DFT results

[mBEEF] Rb2CuCrCl6 (space group P-3m1), spins parallel: maximum local spin moment = 2.985 μ_B
[DFT-r2SCAN] Tl4MnSnF12 (space group R-3m), at 4 GPa: magnetic moment per atom = 0.2 μB per atom
[PET-OMat-S (machine-learned potential)] CGe14Si (space group P3m1, trigonal) (remark: without LO-TO splitting): top zone-centre optical mode = 571 cm-1
[MEAM (force field)] metallic rhodium, -1.2% uniaxial strain along [111]: E_strained − E_unstrained = 2.951 meV per atom, σ (uniaxial, tension positive) = -5.768 GPa